DFT results

Compound & Space group & Case & Functional & Remark & Result \\
\hline
α-In$_2$Se$_3$-type Ga$_2$SeTe$_2$ monolayer ordered Te-Ga-Se-Ga-Te upward & - & relaxed from a polar start, tetrahedral metal below and octahedral metal above & LDA & not checked against measurements; another form is lower than the polar one & valence band maximum with respect to the top-surface vacuum level -5.514 eV; conduction-band minimum (CBM) measured from the upper-surface vacuum level -5.014 eV \\
gas-phase protolytic ligand exchange between AlH(CH$_3$)$_2$ and (CH$_3$)$_3$CNH$_2$ forming Al((CH$_3$)$_3$CNH)(CH$_3$)$_2$ and H$_2$ & - & - & PW6B95-D3(BJ)//ωB97X-D3(BJ) & the same calculation in ωB97M-V missed its lab check on activation energies & Δ‡H at 298 K (singlet PES, referenced to separated reactants) -2.2 kJ/mol \\
aminated monoclinic HfO2(001), with 3.8 bridging NH2 and 3.8 bridging OH per nm² & - & band of the twist of NH2 bonded to two Hf (mixed with the wag of NH2 bonded to two Hf; 2 modes per cell) at the reacting site before the step N-H* + MoO2Cl2 → N-MoO2Cl* + HCl, 1.1 nm² cell & r2SCAN+rVV10 & not checked against measurements & IR intensity per cell with the field normal to the surface 3.7 km/mol \\
BeSe & F-43m & (111) surface, 20.9 Å slab, with a stepped cut in a cell of 7.31 × 7.31 Å at 60°, on one of the slab's two faces, for the Be atom 1.00 Å below the outermost atom & r2SCAN & may depend on the slab's thickness & Bader charge 1.61 e; shortest beryllium-selenium distance 2.17 Å \\
bare tetragonal SrTiO3(001), SrO-ended & - & ordered monolayer of the amine C6H7N (R-NH2 → RNH2*, R = phenyl), 2.2 molecules/nm², 2 per cell & optB88-vdW on rev-vdW-DF2 geometries & not checked against measurements; protons moved, so the layer isn't quite the equation's product & SAM formation energy per molecule vs the unfunctionalized surface and gas-phase precursor (negative if exothermic) -1.37 eV \\
In-Ga-Zn oxide (amorphous, 3:2:1 metal atomic ratio) & - & Ga atom (bonded to 5 O at 1.86 to 2.04 Å), quenched, defect-free, sample ID 7 & r2SCAN & such values missed their lab check; a learned potential made the glass & C_Q(⁷¹Ga) 11.8 MHz; EFG tensor asymmetry 0.86 \\
bare (10$\bar{1}$0) β-Si$_3$N$_4$ & - & O atom (in C2H3O2; bonded to C, and to Si of the surface; one of 2 alike) of reacted acetic acid (split into C2H3O2 (on Si) and H (on N)), coverage = 0.76/nm2 & r2SCAN ΔSCF on r2SCAN+rVV10 geometries & not checked against measurements; other products may be lower; less sure, as electrons probably drifted into a level that the hole pulls down & ΔBE(O 1s) vs. O bonded to C in AcOH(g) 2.17 eV; core-hole screening part of the O 1s CLS relative to O bonded to C in an isolated AcOH molecule -1.66 eV \\
amorphous SiO2 with 4.1 OH per nm² & - & reaction O-H* + O-NbCl4* → (O)2NbCl3* + HCl (later ligand exchange; following O-H* + NbCl5 → O-NbCl4* + HCl; the grafted Nb is bonded to one O and one OH of the surface), 1.45 nm² cell & ωB97M-V//r2SCAN+rVV10 & r2SCAN+rVV10 missed its lab check on barriers; a higher saddle may lie on the way; one patch of a glass that a learned potential made & activation energy 0.64 eV; E$_a$,rev (from adsorbed products) 0.25 eV; max(E$_j$ − E$_i$) over all states i and later states j of the reaction path, including the desorbed state 0.78 eV \\
rhodium (111) surface, bare before adsorption, with 1.3 × 10¹⁴ O atoms/cm² adsorbed & - & in-plane supercell area: 0.75 nm2 & r2SCAN+rVV10 & its electronic state is in doubt; r2SCAN+rVV10's magnetism here may be an artefact & n$_{bb}$,broken per simulation cell 0 \\
NaCl-type ZnO with Si on 4.17% of cation sites, compensated by 4.17% cation-site vacancies & - & relaxed lattice parameters and positions (zero stress), one Zn$_{44}$Si$_2$O$_{48}$ SQS, no configurational averaging & r2SCAN+rVV10 & this method missed its lab check & energy relative to the wurtzite-type (B4) structure 113.9 meV per formula unit \\
In-Ga-Zn oxide (amorphous, 3:1:2 metal atomic ratio) & - & O atom (neighbours Zn at 1.98 Å (which has 4 O), Zn at 2.08 Å (4 O), In at 2.14 Å (3 O), In at 2.21 Å (6 O); 3.0 Å from the defect) at an O vacancy holding one H (charge 0; as H on metal; the missing O was bonded to 2 In and 1 Ga; nearest metals Ga at 1.8 Å, In at 2.4 Å, In at 2.5 Å, Ga at 3.1 Å and Zn at 3.2 Å) & r2SCAN & not checked against measurements; a learned potential made the glass; it may ionize in a larger cell; this form is never the stable one in HSE06 & ¹⁷O isotropic hyperfine coupling constant -38.3 MHz; ¹⁷O hyperfine principal value (smallest in magnitude) -29.3 MHz; ¹⁷O hyperfine principal value (intermediate in magnitude) -29.6 MHz; ¹⁷O hyperfine principal value (largest in magnitude) -55.9 MHz \\
Cl$_2$ adsorption on Si$_{0.5}$Ge$_{0.5}$(100), each dimer OH-terminated at Si and H-terminated at Ge, in an alternating (zigzag) arrangement along the row & - & molecular adsorbate, areal density 0.82 nm⁻² & r2SCAN+rVV10 & one random arrangement of the alloy; at best metastable, as a reacted form is lower in r2SCAN+rVV10 & adsorption-induced deformation energy of the surface 0.04 eV; ΔE$_{def}$ of the adsorbate 0.02 eV; interaction term of the adsorption energy, with adsorbate and surface in their deformed geometries -0.47 eV; non-local van der Waals contribution to the adsorption energy -0.14 eV; ΔZPE_ads 0.02 eV; highest adsorbate harmonic frequency 460 cm-1 \\